Calculated properties

1. amorphous InGaZnO4, In atom (bonded to 6 O at 2.13 to 2.27 Å), defect-free, quenched sample 5: LAK on r²SCAN geometries (remark: such values missed their lab check, which had only other elements; a learned potential made the glass; the sign means little, as η is near 1) ¹¹⁵In C_Q 98 MHz